Simulation summary

According to HSE06 on r2SCAN geometries, an O atom (neighbours Zn at 1.83 Å (which has 3 O), Ga at 1.85 Å (4 O), Zn at 1.95 Å (5 O); 3.48 Å from the defect) at an O vacancy (charge +2; the missing O was bonded to 1 Ga and 2 Zn; nearest metals Zn at 2.4 Å, Zn at 2.5 Å, Ga at 3.0 Å, Zn at 3.6 Å and Zn at 3.6 Å) in In-Ga-Zn oxide (amorphous, 1:1:2 metal atomic ratio) (remark: such values missed their lab check; a learned potential made the glass) has a ¹⁷O NMR quadrupolar coupling parameter C_Q of 4.48 MHz and an EFG tensor asymmetry of 0.63.

At the HSE06 on r2SCAN geometries level, an O atom (bonded to 1 Ga and 3 Zn; 3.05 Å from the defect) at an O vacancy holding two H (charge 0; as two H on metals; the missing O was bonded to 1 In and 2 Ga; nearest metals Ga at 1.6 Å, In at 2.2 Å, Ga at 2.5 Å, Zn at 2.9 Å and Ga at 3.6 Å) in low-density amorphous InGaZnO₄ (5.53 g/cm³) (remark: such values missed their lab check; a learned potential made the glass) shows a ¹⁷O NMR quadrupolar coupling parameter C_Q of -1.57 MHz.

At the LAK on r2SCAN geometries level, an O atom (bonded to 3 Ga; 2.16 Å from the defect) at interstitial H (charge +1; as a hydroxyl; nearest metals In at 2.7 Å, In at 2.7 Å, In at 2.9 Å, Ga at 2.9 Å and In at 3.0 Å) in amorphous In-Ga-O with In:Ga = 1:1 (remark: such values missed their lab check; a learned potential made the glass) shows a ¹⁷O NMR quadrupolar coupling parameter C_Q of 3.95 MHz.

At the LAK on r2SCAN geometries level, an O atom (bonded to 4 In; 3.21 Å from the defect) at an O vacancy holding one H (charge +1; as H on metal; the missing O was bonded to 4 In; nearest metals In at 2.0 Å, In at 2.4 Å, In at 2.5 Å, In at 2.6 Å and In at 3.2 Å) in amorphous In-Ga oxide (In:Ga = 3:1) (remark: such values missed their lab check; a learned potential made the glass) shows a ¹⁷O NMR quadrupolar coupling parameter C_Q of 3.39 MHz.

According to HSE06 on r2SCAN geometries, an O atom (bonded to 2 In, 1 Ga and 1 Zn at 1.93 to 2.15 Å) in In-Ga-Zn oxide (amorphous, 2:2:1 metal atomic ratio) (pristine, quenched model 3) (remark: such values missed their lab check; a learned potential made the glass) has a ¹⁷O NMR quadrupolar coupling parameter C_Q of 2.82 MHz.

According to LAK on r2SCAN geometries, an O atom (bonded to 3 In and 1 Zn; 3.47 Å from the defect) at an O vacancy (charge 0; the missing O was bonded to 3 In; nearest metals In at 1.8 Å, In at 1.8 Å, In at 3.0 Å, In at 3.2 Å and In at 3.5 Å) in In-Ga-Zn oxide (amorphous, 10:1:1 metal atomic ratio) (remark: such values missed their lab check; a learned potential made the glass) has a ¹⁷O NMR quadrupolar coupling parameter C_Q of 2.80 MHz.

At the r²SCAN level, an O atom (bonded to 4 Zn; to 1 In and 3 Zn without the defect; 2.98 Å from the defect) at an O vacancy holding one H (charge +1; as H on metal; the missing O was bonded to 1 In and 3 Zn; nearest metals In at 1.9 Å, Zn at 2.0 Å, Zn at 2.0 Å, Zn at 2.3 Å and Zn at 3.4 Å) in amorphous In-Zn oxide (In:Zn = 1:3) (remark: such values missed their lab check; a learned potential made the glass; includes a lasting rearrangement of the glass) shows a ¹⁷O NMR quadrupolar coupling parameter C_Q of -2.88 MHz and an EFG tensor asymmetry of 0.64.

According to r²SCAN, an O atom (neighbours Ga at 1.81 Å (which has 4 O), In at 2.10 Å (5 O), In at 2.19 Å (6 O); 2.87 Å from the defect) at an O vacancy (charge +2; the missing O was bonded to 1 In, 1 Ga and 1 Zn; nearest metals Zn at 2.1 Å, Ga at 2.7 Å, In at 2.9 Å, Zn at 3.4 Å and Ga at 3.5 Å) in In-Ga-Zn oxide (amorphous, 1:2:1 metal atomic ratio) (remark: such values missed their lab check; a learned potential made the glass; includes a lasting rearrangement of the glass) has a ¹⁷O NMR quadrupolar coupling parameter C_Q of 4.31 MHz and an EFG tensor asymmetry of 0.70.